Computed values

Crystal; Symmetry; Functional; Remark; Result
CsCl-type YAg; -; DFT (r2SCAN); -; "optical reflectivity R at 450 nm 35 %; optical reflectivity R at 550 nm 39 %; optical reflectivity R at 633 nm 51 %; optical reflectivity R at 650 nm 54 %"
Sc2SnSe4; C2/m; r2SCAN+rVV10; -; "band-gap shift per unit pressure -70.6 meV/GPa; calculated change in band gap per unit volumetric strain 3.53 eV; calculated volume deformation potential of the minimum direct band gap 3.69 eV; bulk modulus −V(∂P/∂V) 50.0 GPa"
KSn2I5; I4/mcm; r2SCAN+rVV10; -; "avg. Bader charge (K) 0.85 e; avg. Bader charge (Sn) 0.99 e; avg. Bader charge (I) -0.57 e"
MnPdTeO6; P-31c; r2SCAN+U; -; "n(Mn 3d) per atom summed over filled states 5.1; DOS-weighted average of E − E_VBM over occupied Mn 3d states -2.21 eV; n(Pd 4d) per atom summed over filled states 7.9; DOS-weighted average of E − E_VBM over occupied Pd 4d states -4.13 eV; n(Te 5s) per atom summed over filled states 0.7; DOS-weighted average of E − E_VBM over occupied Te 5s states -10.18 eV"
Tl3V2Cl9; Cm; r2SCAN+U+rVV10; -; "calculated minimum direct band gap 1.41 eV; calculated SOC-corrected band gap 1.23 eV"
Ta2VSi6; C222; DFT (r2SCAN); -; "imaginary part of the interband dielectric function at 0.5 eV 36; imaginary part of the interband dielectric function at 0.75 eV 15; imaginary part of the interband dielectric function at 1 eV 14; imaginary part of the interband dielectric function at 1.25 eV 15; imaginary part of the interband dielectric function at 1.5 eV 18; imaginary part of the interband dielectric function at 2 eV 19"
ordered MnAs0.5P0.5; Pmma; DFT (r2SCAN); -; "distance between the nearest manganese and arsenic atoms 2.53 Å; distance between the nearest manganese and phosphorus atoms 2.53 Å"
La4CoCu; P21/m; DFT (r2SCAN); -; "width of the hyperbolic frequency range 0.00 eV; average interband ε₂ between 800 and 2500 nm 49"
La4Sb2Te; I-42d; r2SCAN+rVV10; -; "optical reflectivity R at 450 nm 32 %; optical reflectivity R at 550 nm 25 %; optical reflectivity R at 633 nm 27 %; optical reflectivity R at 650 nm 33 %"
Ag2NiRhO4; P2/m; r2SCAN+U; -; "⟨V_Bader⟩(Ag) 18.2 Å^3; ⟨V_Bader⟩(Ni) 8.4 Å^3; ⟨V_Bader⟩(Rh) 11.0 Å^3; ⟨V_Bader⟩(O) 10.6 Å^3"
VWPt4; P4/mmm; DFT (r2SCAN); With all its spins parallel, the crystal lies 68 meV per spin above this order in r2SCAN, which is far less than in the model. So its spins don't follow the model, and none of these values can be relied on; mean atomic spin moment of vanadium including its induced spin density 1.41 Bohr magnetons
FeGe2O4; P4122; r2SCAN+U; -; "n(O 2p) per atom summed over filled states 5.0; DOS-weighted average of E − E_VBM over occupied O 2p states -4.46 eV"
SnSbTe2; P4/mmm; r2SCAN+rVV10; -; "width of the hyperbolic frequency range 0.00 eV; average interband ε₂ between 800 and 2500 nm 54"
ZrNb2Si; Cmcm; DFT (r2SCAN); -; DOS at EF 0.76 per eV per atom
C12H8Cl2FeO4S8; P-1; r2SCAN+rVV10; -; "24 component of the elastic stiffness tensor in Voigt notation -9.0 GPa; 25 component of the elastic stiffness tensor in Voigt notation 4.8 GPa; 26 component of the elastic stiffness tensor in Voigt notation -5.9 GPa; 34 component of the elastic stiffness tensor in Voigt notation -3.4 GPa; 35 component of the elastic stiffness tensor in Voigt notation 2.6 GPa; 36 component of the elastic stiffness tensor in Voigt notation -4.6 GPa"
Mg8Zn2Al; Immm; DFT (r2SCAN); -; "avg. Bader charge (Mg) 1.34 e; avg. Bader charge (Zn) -3.32 e; avg. Bader charge (Al) -4.09 e"
Ti2Co2CuAl5; P4/mbm; DFT (r2SCAN); -; "Ti 3d partial density of states at the Fermi level per eV per Ti atom 0.68; Co 3d partial density of states at the Fermi level per eV per Co atom 0.46; Cu 3d partial density of states at the Fermi level per eV per Cu atom 0.070; Al 3p partial density of states at the Fermi level per eV per Al atom 0.18"
Ba2AuGaP; P21/m; r2SCAN+rVV10; -; (ρλ)_max (worst transport axis) 77.9 ×10⁻¹⁶ Ω m²
Ca3PbCl8; R-3m; r2SCAN+rVV10; -; "n(Pb 6s) per atom summed over filled states 2.0; DOS-weighted average of E − E_VBM over occupied Pb 6s states -5.70 eV; n(Pb 6p) per atom summed over filled states 1.3; n(Cl 3p) per atom summed over filled states 5.7; DOS-weighted average of E − E_VBM over occupied Cl 3p states -1.79 eV"
YHfIn; P4/nmm; DFT (r2SCAN); -; net spin moment 0.00 μ_B/atom
Ca3Ni2Si4O14; C2/c; r2SCAN+U shifted to the HSE06 gap; -; "calculated onset–gap separation (E_onset − E_gap) 0.20 eV; optical absorption edge at 10 μm⁻¹ (direct transitions only) 3.80 eV; optical absorption coefficient for vertical transitions at a wavelength of 589 nm 0.00 per μm; theoretical maximum power conversion efficiency of a 0.5 μm thick solar cell from direct absorption 5.8 %"
Ba2YBiO6; R-3; r2SCAN shifted to the HSE06 gap; -; "refractive index extrapolated to infinite wavelength 2.01; high-frequency relative permittivity 4.06; refractive index at 589 nm 2.07; double refraction at long wavelengths 0.015; 589 nm birefringence 0.015; constringence 27"
ZrTaGe2Sb2; P4mm; DFT (r2SCAN); -; DOS at EF 0.27 per eV per atom
Ti8VGe2; C2/m; DFT (r2SCAN); -; 46 component of the elastic stiffness tensor in Voigt notation 0.7 GPa
Ni5SiTe2; I4/mmm; r2SCAN+rVV10; -; enthalpy of formation -0.34 eV/atom
Fr2LiCmBr6; Fm-3m; r2SCAN+rVV10; -; "avg. Bader charge (Fr) 0.87 e; avg. Bader charge (Li) 0.91 e; average QTAIM charge on Cm 1.92 e; avg. Bader charge (Br) -0.76 e"
AuS2Br; C2221; r2SCAN + SOC; -; "VB spin splitting 0.00 meV; spin-splitting coefficient αVB 0.08 eV Å; CB spin splitting 13 meV; CB spin-splitting coefficient α 0.32 eV Å"
Tl3Ac3US8; R-3m; r2SCAN+rVV10; -; "conduction-band density-of-states effective mass 2.4 m₀; electron effective density of states (Nc) at 300 K 9e+19 cm⁻³; energy of the next same-spin conduction band above the lowest conduction band 0.16 eV; energy separation to the opposite-spin conduction band minimum 0.81 eV; valence-band hole effective mass 2.8 m₀; hole density-of-states effective mass 1.6 m₀"
Ru2TiAl; P4/mmm; DFT (r2SCAN); -; "11 component of the elastic stiffness tensor in Voigt notation 402 GPa; 12 component of the elastic stiffness tensor in Voigt notation 130 GPa; 13 component of the elastic stiffness tensor in Voigt notation 144 GPa; 33 component of the elastic stiffness tensor in Voigt notation 394 GPa; 44 component of the elastic stiffness tensor in Voigt notation 78.6 GPa; 66 component of the elastic stiffness tensor in Voigt notation 116 GPa"
Zr4BiSbP2; P-6m2; DFT (r2SCAN); -; "n(Sb 5s) per atom summed over filled states 1.5; centroid of the occupied Sb 5s PDOS (EF = 0) -9.61 eV; n(Sb 5p) per atom summed over filled states 3.6; centroid of the occupied Sb 5p PDOS (EF = 0) -2.82 eV; n(P 3p) per atom summed over filled states 3.7; centroid of the occupied P 3p PDOS (EF = 0) -4.06 eV"
KTaCl6; C2/c; r2SCAN+rVV10; -; calculated energy gap 3.02 eV
NiAlW2O8; P1; r2SCAN+U; -; "E above hull 48 meV/atom; mass density 7.79 g/cm³"